Compound	Space group	System	Functional	Result
Zr4TiN5	I4/m	-	MACE-MPA-0 (machine-learned potential)	G<sub>VRH</sub> 129.0 GPa; polycrystalline Young's modulus (Hill) 330.8 GPa; C11 453.4 GPa; C12 162.0 GPa; C13 142.8 GPa; C33 478.7 GPa
Mg<sub>2</sub>Au	Pnma, orthorhombic	neutral Au on the Mg site (Au<sub>Mg</sub>) (site 2 of 2), 24-atom cell, Au-rich	PET-OMAD-S (machine-learned potential)	formation enthalpy -0.82 eV
Hf<sub>2</sub>NiSi<sub>2</sub>	P4/mbm, tetragonal	neutral vacant Ni site (Va<sub>Ni</sub>), 30-atom cell, from the pure elements	SevenNet-0 (machine-learned potential)	formation enthalpy 2.43 eV
Rh4Co6NiRu	P-1	-	SevenNet-l3i5 (machine-learned potential)	S-wave velocity of the polycrystalline material 2.793 km s⁻¹; elastic-constant Debye temperature T<sub>D</sub> 403.7 K